Calculated properties

Crystal, Space group, Case, Theory, Remark, Result
CuAu-ordered CuInTe2, -, conduction-band electrons, HSE06+SOC, -, 600 K Seebeck coefficient when doped to 1e+18 carriers per cubic centimeter -428 μV/K; 600 K Seebeck coefficient when doped to 1e+19 carriers per cubic centimeter -241 μV/K; 600 K Seebeck coefficient when doped to 1e+20 carriers per cubic centimeter -95 μV/K
Hf3ZrO8, P1, conduction-band electrons, r2SCAN+SOC, -, 600 K Seebeck coefficient when doped to 1e+18 carriers per cubic centimeter -765 μV/K; 600 K Seebeck coefficient when doped to 1e+19 carriers per cubic centimeter -567 μV/K; 600 K Seebeck coefficient when doped to 1e+20 carriers per cubic centimeter -371 μV/K; 600 K Seebeck coefficient when doped to 1e+21 carriers per cubic centimeter -189 μV/K
CuAu-ordered GaAlAs2, P-4m2, holes, r2SCAN+SOC, -, 600 K Seebeck coefficient when doped to 1e+18 carriers per cubic centimeter 587 μV/K; 600 K Seebeck coefficient when doped to 1e+19 carriers per cubic centimeter 391 μV/K; 600 K Seebeck coefficient when doped to 1e+20 carriers per cubic centimeter 210 μV/K; 600 K Seebeck coefficient when doped to 1e+21 carriers per cubic centimeter 86 μV/K
CaSn5Te6, C2/m, conduction-band electrons, HSE06+SOC, -, 600 K Seebeck coefficient when doped to 1e+18 carriers per cubic centimeter -507 μV/K; 600 K Seebeck coefficient when doped to 1e+19 carriers per cubic centimeter -336 μV/K; 600 K Seebeck coefficient when doped to 1e+20 carriers per cubic centimeter -192 μV/K; 600 K Seebeck coefficient when doped to 1e+21 carriers per cubic centimeter -70 μV/K
SrYAgSeS2, Cmcm, conduction-band electrons, r2SCAN+SOC, -, 600 K Seebeck coefficient when doped to 1e+18 carriers per cubic centimeter -586 μV/K; 600 K Seebeck coefficient when doped to 1e+19 carriers per cubic centimeter -389 μV/K; 600 K Seebeck coefficient when doped to 1e+20 carriers per cubic centimeter -201 μV/K; 600 K Seebeck coefficient when doped to 1e+21 carriers per cubic centimeter -67 μV/K
YIn(PO4)2, I-4m2, holes, HSE06+SOC, -, 600 K Seebeck coefficient when doped to 1e+18 carriers per cubic centimeter 795 μV/K; 600 K Seebeck coefficient when doped to 1e+19 carriers per cubic centimeter 597 μV/K; 600 K Seebeck coefficient when doped to 1e+20 carriers per cubic centimeter 400 μV/K; 600 K Seebeck coefficient when doped to 1e+21 carriers per cubic centimeter 218 μV/K
AgH3C5O3S, P-1, valence-band holes, HSE06+SOC, -, 600 K Seebeck coefficient when doped to 1e+18 carriers per cubic centimeter 758 μV/K; 600 K Seebeck coefficient when doped to 1e+19 carriers per cubic centimeter 559 μV/K; 600 K Seebeck coefficient when doped to 1e+20 carriers per cubic centimeter 360 μV/K; 600 K Seebeck coefficient when doped to 1e+21 carriers per cubic centimeter 157 μV/K
La5AgS8, I-4, valence-band holes, r2SCAN+SOC, -, 600 K Seebeck coefficient when doped to 1e+18 carriers per cubic centimeter 682 μV/K; 600 K Seebeck coefficient when doped to 1e+19 carriers per cubic centimeter 484 μV/K; 600 K Seebeck coefficient when doped to 1e+20 carriers per cubic centimeter 286 μV/K; 600 K Seebeck coefficient when doped to 1e+21 carriers per cubic centimeter 92 μV/K
CuAl2AsSe2, I-4m2, valence-band holes, HSE06+SOC, -, 600 K Seebeck coefficient when doped to 1e+18 carriers per cubic centimeter 642 μV/K; 600 K Seebeck coefficient when doped to 1e+19 carriers per cubic centimeter 445 μV/K; 600 K Seebeck coefficient when doped to 1e+20 carriers per cubic centimeter 260 μV/K; 600 K Seebeck coefficient when doped to 1e+21 carriers per cubic centimeter 115 μV/K
ZnZrF6, Fm-3m, valence-band holes, HSE06+SOC, -, 600 K Seebeck coefficient when doped to 1e+18 carriers per cubic centimeter 821 μV/K; 600 K Seebeck coefficient when doped to 1e+19 carriers per cubic centimeter 623 μV/K; 600 K Seebeck coefficient when doped to 1e+20 carriers per cubic centimeter 424 μV/K; 600 K Seebeck coefficient when doped to 1e+21 carriers per cubic centimeter 225 μV/K
Ca2OTe, P4/nmm, valence-band holes, HSE06+SOC, -, 600 K Seebeck coefficient when doped to 1e+18 carriers per cubic centimeter 604 μV/K; 600 K Seebeck coefficient when doped to 1e+19 carriers per cubic centimeter 406 μV/K; 600 K Seebeck coefficient when doped to 1e+20 carriers per cubic centimeter 215 μV/K; 600 K Seebeck coefficient when doped to 1e+21 carriers per cubic centimeter 68 μV/K
Sn(PF6)F, P1, valence-band holes, HSE06+SOC, "The holes are so heavy that they may hop rather than move in bands, which the calculation assumes", 600 K Seebeck coefficient when doped to 1e+18 carriers per cubic centimeter 765 μV/K; 600 K Seebeck coefficient when doped to 1e+19 carriers per cubic centimeter 566 μV/K; 600 K Seebeck coefficient when doped to 1e+20 carriers per cubic centimeter 368 μV/K; 600 K Seebeck coefficient when doped to 1e+21 carriers per cubic centimeter 172 μV/K
Ag3Sn2Si3P6, I-43m, electrons, HSE06+SOC, -, 600 K Seebeck coefficient when doped to 1e+18 carriers per cubic centimeter -175 μV/K; 600 K Seebeck coefficient when doped to 1e+19 carriers per cubic centimeter -369 μV/K; 600 K Seebeck coefficient when doped to 1e+20 carriers per cubic centimeter -212 μV/K; 600 K Seebeck coefficient when doped to 1e+21 carriers per cubic centimeter -85 μV/K
HfW2O8, P213, electrons, r2SCAN+SOC, "The electrons are so heavy that they may hop rather than move in bands, which the calculation assumes", 600 K Seebeck coefficient when doped to 1e+18 carriers per cubic centimeter -762 μV/K; 600 K Seebeck coefficient when doped to 1e+19 carriers per cubic centimeter -563 μV/K; 600 K Seebeck coefficient when doped to 1e+20 carriers per cubic centimeter -364 μV/K; 600 K Seebeck coefficient when doped to 1e+21 carriers per cubic centimeter -159 μV/K
K3SiF7, P4/mbm, conduction-band electrons, r2SCAN+SOC, -, 600 K Seebeck coefficient when doped to 1e+18 carriers per cubic centimeter -506 μV/K; 600 K Seebeck coefficient when doped to 1e+19 carriers per cubic centimeter -310 μV/K; 600 K Seebeck coefficient when doped to 1e+20 carriers per cubic centimeter -133 μV/K
rock-salt MgO, -, conduction-band electrons, HSE06+SOC, -, 600 K Seebeck coefficient when doped to 1e+18 carriers per cubic centimeter -452 μV/K; 600 K Seebeck coefficient when doped to 1e+19 carriers per cubic centimeter -258 μV/K; 600 K Seebeck coefficient when doped to 1e+20 carriers per cubic centimeter -96 μV/K
GaTe, R3m, conduction-band electrons, HSE06+SOC, -, 600 K Seebeck coefficient when doped to 1e+18 carriers per cubic centimeter -526 μV/K; 600 K Seebeck coefficient when doped to 1e+19 carriers per cubic centimeter -330 μV/K; 600 K Seebeck coefficient when doped to 1e+20 carriers per cubic centimeter -151 μV/K; 600 K Seebeck coefficient when doped to 1e+21 carriers per cubic centimeter -58 μV/K
marcasite-type RuAs2, Pnnm, holes, HSE06+SOC, -, 600 K Seebeck coefficient when doped to 1e+18 carriers per cubic centimeter 628 μV/K; 600 K Seebeck coefficient when doped to 1e+19 carriers per cubic centimeter 432 μV/K; 600 K Seebeck coefficient when doped to 1e+20 carriers per cubic centimeter 252 μV/K; 600 K Seebeck coefficient when doped to 1e+21 carriers per cubic centimeter 127 μV/K
Mg3CdSe4, P-43m, valence-band holes, r2SCAN+SOC, -, 600 K Seebeck coefficient when doped to 1e+18 carriers per cubic centimeter 695 μV/K; 600 K Seebeck coefficient when doped to 1e+19 carriers per cubic centimeter 497 μV/K; 600 K Seebeck coefficient when doped to 1e+20 carriers per cubic centimeter 303 μV/K; 600 K Seebeck coefficient when doped to 1e+21 carriers per cubic centimeter 139 μV/K
Ba3SrTa2O9, P-3m1, valence-band holes, HSE06+SOC, -, 600 K Seebeck coefficient when doped to 1e+18 carriers per cubic centimeter 822 μV/K; 600 K Seebeck coefficient when doped to 1e+19 carriers per cubic centimeter 624 μV/K; 600 K Seebeck coefficient when doped to 1e+20 carriers per cubic centimeter 426 μV/K; 600 K Seebeck coefficient when doped to 1e+21 carriers per cubic centimeter 228 μV/K
Hg2ZnS3, Cmc21, valence-band holes, r2SCAN+SOC, "The undoped crystal's own electrons and holes change the coefficient by 10 μV/K or more up to 10¹⁸ per cm³ at 600 K and up to 10¹⁹ at 900 K, and the second set's often at heavier doping and lower temperature too. Those values, of which some even have their sign reversed, hang on the gap, and on giving electrons and holes the same relaxation time. r2SCAN usually makes a gap too narrow. HSE06 gives these bands a gap of 1.25 eV", 600 K Seebeck coefficient when doped to 1e+18 carriers per cubic centimeter 622 μV/K; 600 K Seebeck coefficient when doped to 1e+19 carriers per cubic centimeter 443 μV/K; 600 K Seebeck coefficient when doped to 1e+20 carriers per cubic centimeter 254 μV/K; 600 K Seebeck coefficient when doped to 1e+21 carriers per cubic centimeter 104 μV/K
LiTaO3, P-1, valence-band holes, r2SCAN+SOC, -, 600 K Seebeck coefficient when doped to 1e+18 carriers per cubic centimeter 790 μV/K; 600 K Seebeck coefficient when doped to 1e+19 carriers per cubic centimeter 591 μV/K; 600 K Seebeck coefficient when doped to 1e+20 carriers per cubic centimeter 393 μV/K; 600 K Seebeck coefficient when doped to 1e+21 carriers per cubic centimeter 200 μV/K
BaSrHfSnO6, F-43m, conduction-band electrons, HSE06+SOC, -, 600 K Seebeck coefficient when doped to 1e+18 carriers per cubic centimeter -450 μV/K; 600 K Seebeck coefficient when doped to 1e+19 carriers per cubic centimeter -256 μV/K; 600 K Seebeck coefficient when doped to 1e+20 carriers per cubic centimeter -95 μV/K
MgZnO2, P3m1, conduction-band electrons, r2SCAN+SOC, -, 600 K Seebeck coefficient when doped to 1e+18 carriers per cubic centimeter -424 μV/K; 600 K Seebeck coefficient when doped to 1e+19 carriers per cubic centimeter -232 μV/K; 600 K Seebeck coefficient when doped to 1e+20 carriers per cubic centimeter -81 μV/K
ScInS2, R-3m, holes, HSE06+SOC, -, 600 K Seebeck coefficient when doped to 1e+18 carriers per cubic centimeter 461 μV/K; 600 K Seebeck coefficient when doped to 1e+19 carriers per cubic centimeter 268 μV/K; 600 K Seebeck coefficient when doped to 1e+20 carriers per cubic centimeter 103 μV/K
NH4BPO4F, P213, valence-band holes, r2SCAN+SOC, "The holes are so heavy that they may hop rather than move in bands, which the calculation assumes", 600 K Seebeck coefficient when doped to 1e+18 carriers per cubic centimeter 844 μV/K; 600 K Seebeck coefficient when doped to 1e+19 carriers per cubic centimeter 646 μV/K; 600 K Seebeck coefficient when doped to 1e+20 carriers per cubic centimeter 447 μV/K; 600 K Seebeck coefficient when doped to 1e+21 carriers per cubic centimeter 246 μV/K
Ba3GeO, Pnma, conduction-band electrons, HSE06+SOC, -, 600 K Seebeck coefficient when doped to 1e+18 carriers per cubic centimeter -460 μV/K; 600 K Seebeck coefficient when doped to 1e+19 carriers per cubic centimeter -304 μV/K; 600 K Seebeck coefficient when doped to 1e+20 carriers per cubic centimeter -151 μV/K; 600 K Seebeck coefficient when doped to 1e+21 carriers per cubic centimeter -59 μV/K
CuH10C10P2O2I, C2, conduction-band electrons, r2SCAN+SOC, -, 600 K Seebeck coefficient when doped to 1e+18 carriers per cubic centimeter -721 μV/K; 600 K Seebeck coefficient when doped to 1e+19 carriers per cubic centimeter -523 μV/K; 600 K Seebeck coefficient when doped to 1e+20 carriers per cubic centimeter -324 μV/K; 600 K Seebeck coefficient when doped to 1e+21 carriers per cubic centimeter -125 μV/K
beta-TeO2, -, valence-band holes, r2SCAN+SOC, -, 600 K Seebeck coefficient when doped to 1e+18 carriers per cubic centimeter 606 μV/K; 600 K Seebeck coefficient when doped to 1e+19 carriers per cubic centimeter 408 μV/K; 600 K Seebeck coefficient when doped to 1e+20 carriers per cubic centimeter 217 μV/K; 600 K Seebeck coefficient when doped to 1e+21 carriers per cubic centimeter 69 μV/K
K2(HCO3)F·H2O, P21/m, electrons, r2SCAN+SOC, -, 600 K Seebeck coefficient when doped to 1e+18 carriers per cubic centimeter -519 μV/K; 600 K Seebeck coefficient when doped to 1e+19 carriers per cubic centimeter -323 μV/K; 600 K Seebeck coefficient when doped to 1e+20 carriers per cubic centimeter -143 μV/K
cubic antiperovskite Ca3PN, -, valence-band holes, r2SCAN+SOC, -, 600 K Seebeck coefficient when doped to 1e+18 carriers per cubic centimeter 565 μV/K; 600 K Seebeck coefficient when doped to 1e+19 carriers per cubic centimeter 368 μV/K; 600 K Seebeck coefficient when doped to 1e+20 carriers per cubic centimeter 185 μV/K; 600 K Seebeck coefficient when doped to 1e+21 carriers per cubic centimeter 62 μV/K
antiperovskite Er3AlC, -, valence-band holes, DFT-HSE06, -, 600 K Seebeck coefficient when doped to 1e+18 carriers per cubic centimeter -31 μV/K; 600 K Seebeck coefficient when doped to 1e+19 carriers per cubic centimeter -29 μV/K; 600 K Seebeck coefficient when doped to 1e+20 carriers per cubic centimeter -15 μV/K; 600 K Seebeck coefficient when doped to 1e+21 carriers per cubic centimeter 65 μV/K